Zr6CoIn2 intermetallic [P-62m] by r2SCAN meta-GGA => mean Bader basin volume (Zr) 18.9 Å³, mean Bader basin volume (Co) 21.9 Å³, mean Bader basin volume (In) 29.4 Å³